First-principles data

formula	system	method	remark	ΔE_sub of Pd relative to the most stable Pd state there [eV]	energy of the Pd_Cu–V_Cu pair relative to the most stable Pd state there [eV]
Pd diffusion along the coincidence interface of Cu(111) with Si-terminated 3C-SiC(111)	matched at 13:9 surface cells, rotated by 13.9°, SiC strained by -1.4% and -1.4%	r²SCAN	this method missed its lab check; an idealized interface	0.00	0.94